Calculated properties

We ran r2SCAN+D3(BJ) on F substituting for O (next to 1 Hf and 1 Zr) in Ba2HfZrO6 (P4/mmm) (4.17% F) and found that its theoretical widest gap near the Fermi level is 3.932 eV and its theoretical gap between filled and empty levels is 0.000 eV.
We ran r²SCAN on the anticotunnite Na$_{2}$S (010) surface (film thickness 10.8 Å) (remark: doubtful: it includes the strain energy of another functional's geometry) and found that its surface energy is 0.49 J/m².
We ran r²SCAN on neutral titanium on the molybdenum site in La$_{2}$TiMoN$_{4}$ (P$\bar{6}$m2, No. 187) (relative to the pure elements, supercell of 32 atoms) (remark: doubtful: it includes the strain energy of another functional's geometry) and found that its defect formation energy is -2.46 eV.
When the scheelite-type NaO$_{4}$I (001) surface (I4$_{1}$/a, No. 88) (film thickness 8.8 Å) is calculated with r²SCAN, the ionization potential is 8.71 eV.
When neutral gallium on the indium site in InGaAsSb (R3m, No. 160) (simulation box of 28 atoms) is calculated with PBE, the mean outward shift of the defect site's first shell of neighbours is -0.125 Å and the largest shift of a host atom is 0.127 Å.
We ran r2SCAN+rVV10 on the InScAl$_{2}$O$_{6}$ (010) surface (P2$_{1}$/c, No. 14) (film thickness 10.3 Å) and found that its ionization potential is 6.29 eV.
When Sn$_{3}$Si$_{5}$ (Cm, No. 8) is calculated with r²SCAN, the energy of formation is 0.23 eV per atom.
When Al$_{2}$AsP (P2$_{1}$/m, No. 11) is calculated with PBE (remark: doubtful), the mean electron mass is 0.20 electron masses.
We ran PBEsol on the PtCuAl$_{3}$ (11$\bar{2}$0) surface (P3m1, No. 156) (film thickness 6.3 Å) and found that its work function is 4.65 eV.
We ran r²SCAN on the neutral hydrogen self-interstitial in monoclinic NaOH (simulation box of 24 atoms) and found that its net spin moment of the cell is 1 μB and its largest spin moment on one atom is 0.325 μB.
When the HfTiGe$_{2}$Si$_{2}$ (100) surface (C2, No. 5) (film thickness 4.3 Å) is calculated with PBE (remark: doubtful: it includes the strain energy of another functional's geometry), the surface energy is 1.33 J/m².
We ran SCAN on GaBP$_{2}$ (R3m, No. 160) (biaxial ε$_{∥}$ = +1% in (0001) ∥ {111}_cubic) and found that its theoretical widest gap near the Fermi level is 0.874 eV and its theoretical gap between filled and empty levels is 0.874 eV.
We ran RPBE on the (110) surface of HfWFe2 (P4/mmm) (8.5 Å film) (remark: doubtful) and found that its work function is 4.07 eV.
When Ga$_{5}$P$_{3}$As$_{2}$ (R3m, No. 160) is calculated with LDA, the mean electron mass is 0.07 electron masses.
When a neutral vacant tantalum site (site 2 of 2) in Ta$_{3}$NbC$_{4}$ (P$\bar{6}$m2, No. 187) (simulation box of 32 atoms) is calculated with PBE (remark: doubtful), the density of states within about 0.4 eV of the Fermi level is 0.307 states/eV per atom.
When a neutral N interstitial in WMo3N4 (P-3m1) (32-atom cell) is calculated with r²SCAN, the density of states within about 0.4 eV of the Fermi level is 0.364 states/eV per atom.